SnSiC2 (Pna21), carriers: holes, per-atom: 0.1
functional: r2SCAN meta-GGA
SC transition temperature (r2SCAN, hole-doped, 0.1 h⁺/atom): 0.7 K
r2SCAN superconducting transition temperature from anisotropic theory with 0.1 holes per atom: 0.7 K
electron-phonon coupling strength calculated with r2SCAN at a hole concentration of 0.1 per atom: 0.35
logarithmic average phonon frequency ω_log at 0.1 holes per atom in r2SCAN: 44.6 meV

CdAg2SiTe4 (I-4), carriers: holes, per-atom: 0.1
functional: r2SCAN meta-GGA
SC transition temperature (r2SCAN, hole-doped, 0.1 h⁺/atom): 0.6 K
r2SCAN superconducting transition temperature from anisotropic theory with 0.1 holes per atom: 0.6 K
electron-phonon coupling strength calculated with r2SCAN at a hole concentration of 0.1 per atom: 0.47
logarithmic average phonon frequency ω_log at 0.1 holes per atom in r2SCAN: 7.0 meV